First-principles data

[LDA] GaN (wurtzite), B content 4.17% of cation sites, ε = -3% (biaxial), (0001) film, Ga₄₆B₂N₄₈ SQS supercell, collective wurtzite-to-wurtzite inversion via the layered-hexagonal geometry: spontaneous polarization P_s (half the switched charge along c) = 152.4 μC/cm2